Calculated properties

Within r2SCAN meta-GGA, Cl interstitial in an amorphous Ga-Zn mixed oxide (Ga:Zn = 1:5 by moles of metal) (charge -1, as a chloride ion, with Cl bonded to Zn at 2.30 Å, Zn at 2.36 Å) (remark: a learned potential made the glass; a lower form exists) is found to have a highest harmonic wavenumber of the defect with the host atoms frozen of 260 cm⁻¹ and a q_Bader of that Cl of -0.66 e. Within r²SCAN+rVV10, initially bare Si(111), with adatoms and rest atoms (2×2), after adsorbing 10.4 H per nm² (1.53 nm² cell) (remark: a rebuilt layer, which a real surface needn't reach) is found to have a ⟨q_Bader⟩ before modification, surface Si sites taking up 1 added H of -0.02 e. Within r²SCAN + harmonic transition-state theory, migration of the O interstitial in TaN (P-62m) (on the way O takes a site of N and pushes that atom out, in the fastest direction, within the (001) plane, under 1 bar of O2, as if the solution stayed dilute and no compound formed) (remark: not checked against measurements; a lower path may have been missed; beyond the dilute limit, so only a formal value) is found to have a log₁₀[Φ/(atoms m⁻¹ s⁻¹)] at 100 °C of -17.4, a log₁₀[Φ/(atoms m⁻¹ s⁻¹)] at 400 °C of -1.4 and a log₁₀[Φ/(atoms m⁻¹ s⁻¹)] at 800 °C of 6.1. Within r2SCAN meta-GGA, Ru (Fm-3m) (in shear on (001) along [100], other stresses relaxed) (remark: past the first instability in r2SCAN) is found to have an ε⊥ (normal to the slip plane) at shear strain γ = 22.8% of 7.1 %, an ε⊥ (normal to the slip plane) at shear strain γ = 23.6% of 7.7 % and an ε⊥ (normal to the slip plane) at shear strain γ = 24.5% of 8.4 %. An O atom (bonded to 2 Ga and 1 Zn; 2.94 Å from the defect) at interstitial H (charge -1; as a hydroxyl; nearest metals Ga at 2.4 Å, Zn at 2.5 Å, Ga at 2.7 Å, Zn at 2.8 Å and Ga at 2.9 Å) in amorphous gallium-zinc oxide (2:1 Ga:Zn) was studied in r2SCAN meta-GGA (remark: such values missed their lab check; a learned potential made the glass; metals trap two of the electrons; includes a lasting rearrangement of the glass), where its ¹⁷O NMR quadrupolar coupling parameter C_Q equals 4.83 MHz and its EFG tensor asymmetry equals 0.75. Within PW6B95-D3(BJ)//ωB97X-D3(BJ), the gas-phase insertion RhH(CO)4 + SiHCl → Rh(SiH2Cl)(CO)4 (remark: the same calculation in ωB97M-V missed its lab check on transition metals' reaction enthalpies) is found to have a ΔH_rxn at 298 K of -236.7 kJ mol⁻¹. Within r2SCAN meta-GGA, an H atom (neighbours Zn at 1.56 Å (which has 3 O), In at 2.03 Å (5 O); nearest O at 2.35 and 2.60 Å) at interstitial H (charge -1; as H on metal; nearest metals Zn at 1.6 Å, In at 2.0 Å, Zn at 2.4 Å, Zn at 2.6 Å and Zn at 3.2 Å) in amorphous phase of In-Ga-Zn-O with 5:1:6 cation stoichiometry (remark: such values missed their lab check, which had only other elements; a learned potential made the glass; usually not the lowest form at this charge; includes a lasting rearrangement of the glass) is found to have a nuclear quadrupole coupling constant C_Q of ²H of 0.062 MHz and an EFG tensor asymmetry of 0.45. An O atom (bonded to 2 In and 2 Ga; 3.41 Å from the defect) at interstitial H (charge -1; as a hydroxyl; nearest metals Zn at 2.3 Å, Ga at 2.3 Å, In at 2.5 Å, Ga at 2.8 Å and Ga at 3.0 Å) in amorphous phase of In-Ga-Zn-O with 1:4:1 cation stoichiometry was studied in LAK on r²SCAN geometries (remark: such values missed their lab check; a learned potential made the glass; metals trap two of the electrons, and in HSE06 such forms are almost never as stable as charge +1), where its ¹⁷O NMR quadrupolar coupling parameter C_Q equals 3.79 MHz.